A (110)-oriented surface of AuNbRh in I4mm (9.5-Å-thick slab) was studied in HSE06, where its electronic DOS in a window of about ±0.2 eV centered on the Fermi energy equals 0.377 states/eV per atom.

Within r²SCAN, a thin film exposing the (111) face of Mn$_3$Rh (roughly 8 Å in thickness, outermost Mn sites occupied by Fe) (remark: doubtful: the cells may be in different spin or electronic states, so their differences needn't come from the stated change) is found to have an electronic DOS in a window of about ±0.2 eV centered on the Fermi energy of 1.250 states/eV per atom.